- CaYPd4In2 (space group P-6m2), (10-10) surface, ending in CaPd2 over YPd2 and, on the other side, ending in 2 In over YPd2: r²SCAN surface energy averaged over both terminations 1.20 J/m^2, average isotropic surface stress (positive = tensile) 1.1 N/m
- Sn2Zn2SbP3(001) surface (space group C2, monoclinic), outermost layer Sb, subsurface Zn and, on the other side, outermost layer Zn, subsurface P: r2SCAN+rVV10 surface energy averaged over both terminations 0.89 J/m^2, average isotropic surface stress (positive = tensile) 1.6 N/m